GLLB-SC gives a freestanding sheet of Hf₃S₄Se₂ (-1% uniaxial strain in its plane, at right angles to a shortest lattice vector) a calculated energy band gap of 1.85 eV.
GGA-PBE gives Ge₅Si₃ in Cm (-4.5% biaxial strain in the (001) plane) a longest Ge–neighbour distance in the first coordination sphere of 2.468 Å and an ε_⊥ (normal to the (001) plane) of 2.802 %.
GGA-PBE predicts that Pt₃Pd₂Ni₂ in R3m has a net magnetic moment μ of 0.38 μB/atom.
DFT-LDA gives CdGe2SiTe5 in P3m1 a mean atomic volume of 25.8 Å³ per atom.
GGA-PBEsol gives RhCo in P4/mmm (remark: doubtful: it includes the strain energy of another functional's geometry) an energy difference ΔE with respect to the R-3m ordered configuration of 2.609 meV atom⁻¹.
DFT-LDA predicts that CdNiPCl in I-4m2 has an electronic DOS in a window of about ±0.2 eV centered on the Fermi energy of 0.640 states/eV per atom.
GGA-PBEsol predicts that Mg₃S₂Se in P3m1 has a calculated energy band gap of 2.63 eV.
r²SCAN+rVV10 predicts that LaGaIn₂O₆ in R3 has an average electron effective mass of 0.27 m_0.
MACE-MPA-0 (machine-learned potential) predicts that HfZrTi₂O₈ in P2/m has a heat of formation of -3.23 eV per atom.
PBE+rVV10L gives a freestanding sheet of In₅GaSe₆ (+2% biaxial strain in its plane) an ionization potential of 5.83 eV.
MACE-MPA-0 (machine-learned potential) gives IGZO in R3m (+2% biaxial strain in the (0001) plane) a mean atomic volume of 12.5 Å³ per atom.
MACE-MPA-0 (machine-learned potential) gives Mg₃Y₂Bi₄ in P-43m (remark: without LO-TO splitting) a highest phonon wavenumber at q = 0 (without LO–TO splitting) of 222 cm⁻¹.
GGA-PBEsol gives iridium dioxide in P4₂/mnm an electronic DOS in a window of about ±0.2 eV centered on the Fermi energy of 0.483 states/eV per atom and an energy relative to the Pa-3 phase of -69.23 meV atom⁻¹.
PET-MAD-S 1.6 (machine-learned potential) predicts that MgZnAsCl in P3m1 (remark: doubtful: the cell's symmetry or starting geometry may have kept it from a lower structure) has a mean atomic volume of 26.0 Å³ per atom.
PBE+D2 gives MgZn₅Se₆ in Pmm2 (remark: doubtful: it includes the strain energy of another functional's geometry) a heat of formation of -0.73 eV per atom.
PBE+U predicts that Ca₃FeGaO₆ in R-3c has a largest local magnetic moment (spin contribution) of 4.220 μ_B.